Q: What does r²SCAN give for Ca2HgO3 in Immm?
A: The shear modulus (Hill average) is 31.21 GPa, the Young's modulus (Hill average) is 86.13 GPa, the Poisson's ratio (Hill average) is 0.380, the longitudinal speed of sound in a polycrystal is 4.967 km/s, the transverse speed of sound in a polycrystal is 2.186 km/s and the elastic Debye temperature is 305.4 K.

Q: What does GGA-PBEsol give for Ca3C3Cl2 in Cmcm (remark: doubtful: the result may have an error that comes from the set-up or the analysis)?
A: The calculated widest gap near the Fermi level is 1.352 eV.

Q: What does r²SCAN give for Ti2Ag in I4/mmm?
A: The density of states within about 0.4 eV of the Fermi level is 0.737 states/eV per atom.

Q: What does vdW-DF2 give for the (10-11) surface of ZrTi6Sb6 in P6/mmm (8.6 Å film) (remark: doubtful: it includes the strain energy of another functional's geometry)?
A: The surface energy is 0.71 J/m2.

Task: estimate the GGA-PBEsol result for Ta3GeSi5 in C2 (remark: without LO-TO splitting).
Answer: top optical phonon 407 cm-1

Task: estimate the LDA result for the (0001) surface of Ru2Co in P-3m1 (12.6 Å film).
Answer: net moment 0.17 μB/atom

Task: estimate the vdW-DF-C09 result for HfZr2Zn3 in P4/mmm (remark: doubtful: it includes the strain energy of another functional's geometry).
Answer: energy of formation -0.23 eV/atom

Q: What does HISS give for the Ti(Hf) defect (site 1 of 2) in hafnium indium carbide (Hf2InC) in R3m (1 in 14)?
A: The density of states within about 0.4 eV of the Fermi level is 0.211 states/eV per atom.

Task: estimate the r²SCAN result for the (100) surface of SrPd2GaSi in P4/nmm (4.3 Å film).
Answer: surface energy 0.96 J/m2

Q: What does HSEsol give for the (100) surface of CsRbSb2S4 in C2 (7.9 Å film)?
A: The calculated smallest direct gap is 2.760 eV.

Task: estimate the GGA-PBEsol result for BaPt4B4 in I4/m.
Answer: bulk modulus 186 GPa

Q: What does LDA give for a thin film exposing the (001) face of Fe3Co4 (about 10 Å thick ({100} on the underlying cubic axes), with Ni for the outermost Co)?
A: The net moment is 1.84 μB/atom.

Q: What does HSE06 give for the (100) surface of Fe3C-type Pt3Si (13.8 Å film) (remark: doubtful: it includes the strain energy of another functional's geometry)?
A: The surface energy is 1.81 J/m2.

Task: estimate the BEEF-vdW result for the (010) surface of MgNi5P2 in Immm (6.4 Å film) (remark: doubtful: it includes the strain energy of another functional's geometry).
Answer: surface energy 1.68 J/m2

Q: What does HSE06 give for the (101) surface of LaZnPO in P4/nmm (3.6 Å film)?
A: The calculated band gap is 2.63 eV.
When bulk LaZnPO (P4/nmm) is measured, the band gap is 1.5 eV (approximate).

Task: estimate the GGA-PBEsol result for the Li(i)^{×} defect in In3GaAl3P7 in Imm2 (28-atom cell, from the pure elements) (remark: doubtful).
Answer: defect formation energy 0.28 eV